First-principles data

pyrite-type GeN$_2$, (0 0 1)-oriented surface, 11.7 Å film / r2SCAN meta-GGA / ionization potential 5.17 eV
rhombohedral LuPo$_2$Tl in R-3m, (11-20)-oriented surface, 4.4 Å film / WC / ionization potential 5.08 eV